DFT results

| formula | space group | theory | states at Fermi level with spin-orbit coupling [per eV per atom] |
|---|---|---|---|
| intermetallic Ti3TaIn2 | P4/mmm | r²SCAN | 0.45 |
| ytterbium osmium boride Yb2OsB6 | Pbam | r²SCAN | 0.95 |
| intermetallic Hf2TaGa2 | P4/mbm | r²SCAN | 0.65 |
| intermetallic Sr8MgAu2 | C2/m | r²SCAN | 0.88 |
| platinum rhodium telluride Pt2RhTe6 | P-31m | r2SCAN+rVV10 | 0.19 |
| Fe3SnGe2 | P6/mmm | r²SCAN | 0.37 |
| intermetallic Y3CuSn2 | Pnma | r²SCAN | 0.57 |
| palladium tin antimonide Pd2Sn4Sb | R-3m | r²SCAN | 0.48 |